Calculated properties

crystal & symmetry & case & experiment & theory & result \\
\hline
VCr₂MnAl & R3m & temperature: 300 & - & r²SCAN & fractional four-phonon contribution to the inverse lifetime of heat-carrying phonons at 300 K from Boltzmann transport theory at the r2SCAN level 5.0 %; phonon mean free path at 50% cumulative lattice thermal conductivity at 300 K (BTE, r2SCAN) 67.1 nm \\
CuCd3AlTe5 & C2221 & - & - & HSE06 with spin-orbit coupling & minimum direct gap minus fundamental gap from HSE06 with spin-orbit coupling 0.00 eV; spin–orbit lowering of the HSE06 gap Eg 0.26 eV \\
Be2(NH3)B2N2F4 & R3 & - & - & r²SCAN+rVV10 & crystallographic density Dx 1.87 g/cc; ΔE vs. competing phases 16 meV atom⁻¹; E_coh per atom 5.24 eV atom⁻¹ \\
ZnGa₂GeN₄ & Pc & (010) facet & - & r²SCAN & specific surface energy 1.56 J m⁻² \\
Lu2SeS2 & Immm & - & - & r²SCAN+rVV10 & total magnetic moment per atom 0.00 μB/atom \\
Ba₄NiO₅ & P4/nmm & - & - & derived from displacements and Berry phases for the dielectric response (r²SCAN+U) & frequency of the softest polar mode 31 cm-1 \\
PtGeIrAsS₂ & Pc & - & - & r²SCAN+rVV10 & total magnetic moment per atom 0.00 μB/atom \\
Co₅Be₃GeSi & R3m & - & - & a learned potential, quasi-harmonic to first order, on a structure that the potential relaxed and DFT didn't & MLIP-predicted c-axis CTE at 300 K 9.7 10⁻⁶/K \\
TmHO & P2₁/c & - & - & Boltzmann equation in r²SCAN & fractional contribution of intermode tunnelling to κph at T = 300 K from the phonon Boltzmann equation in r2SCAN 1.09 %; lattice thermal conductivity anisotropy ratio κ_max/κ_min at 300 K (BTE, r2SCAN) 2.09; lattice thermal conductivity along the least conductive direction at 300 K (r2SCAN) 14.1 W/m·K; mean phonon Γ/ω at 300 K (r2SCAN BTE) 1.06 %; lattice thermal conductivity (κxx + κyy + κzz)/3 at 300 K (r2SCAN, BTE) 22.89 W/m·K \\
Nb₂WO₆ & P4₂/mnm & - & - & r²SCAN & transparency bandwidth above the lowest plasmon energy 1.03 eV; width of the hyperbolic energy window 0.69 eV; C* (CIE L*C*h) 11; L* 67; a* (CIE 1976 L*a*b*) 3; CIELAB b* 11 \\
beta-MgMoO₄ & C2/m & - & formation enthalpy -329.9 kcal/mol (298 K) & r²SCAN+U & ΔEf -2.40 eV atom⁻¹ \\
Li₂LuYFe₂H₁₂ & F4̄3m & - & - & r²SCAN & total magnetic moment per atom 0.00 μB/atom \\